{"compound": "BeZn2SeTeS", "space_group": "Cm", "method": "r2SCAN+SOC", "remark": "doubtful: it includes the strain energy of another functional's geometry", "ΔH_f [eV per atom]": -0.8}
{"compound": "TiNiCuAl", "space_group": "F-43m", "method": "r²SCAN", "ΔH_f [eV per atom]": -0.5}
{"compound": "BeAlGaTe3Se", "space_group": "P1", "method": "LDA", "remark": "doubtful: it includes the strain energy of another functional's geometry", "ΔH_f [eV per atom]": -0.4}
{"compound": "V4SnO2Se", "space_group": "P-6m2", "method": "r²SCAN", "ΔH_f [eV per atom]": -1.0}
{"compound": "LiSc2NbO6", "space_group": "R3", "method": "r²SCAN", "ΔH_f [eV per atom]": -3.3}
{"compound": "Ti6PtSn", "space_group": "Pm-3", "method": "GGA-PBEsol", "ΔH_f [eV per atom]": -0.5}
{"compound": "ordered Sn2Se1.5S1.5", "space_group": "P2/m", "method": "r2SCAN-L", "remark": "doubtful: it includes the strain energy of another functional's geometry", "ΔH_f [eV per atom]": -0.4}
{"compound": "TiIrCu", "space_group": "Cmcm", "method": "r²SCAN", "ΔH_f [eV per atom]": -0.6}
{"compound": "ordered YOBr0.5I0.5", "space_group": "P4mm", "method": "r2SCAN+D3(BJ)", "ΔH_f [eV per atom]": -3.3}
{"compound": "RbNaS", "space_group": "P-6m2", "method": "r²SCAN", "ΔH_f [eV per atom]": -1.2}
{"compound": "ordered MoS0.25Te1.75", "space_group": "P3m1", "method": "PET-MAD-S 1.6 (machine-learned potential)", "remark": "doubtful: it includes the strain energy of another functional's geometry", "ΔH_f [eV per atom]": -0.4}
{"compound": "TiGe", "space_group": "P63/mmc", "method": "rSCAN", "ΔH_f [eV per atom]": -0.6}
{"compound": "TiPtAg", "space_group": "P4/nmm", "method": "SG4", "ΔH_f [eV per atom]": -0.5}
{"compound": "Cu3Au-type TiPt3", "method": "LDA", "ΔH_f [eV per atom]": -0.9}
{"compound": "ordered In0.25Al0.75P0.5Sb0.5", "space_group": "P-4m2", "method": "LAK", "ΔH_f [eV per atom]": -0.4}
{"compound": "ordered Ti0.5Zr1.5Ga", "space_group": "Fmm2", "method": "GGA-PBEsol", "ΔH_f [eV per atom]": -0.5}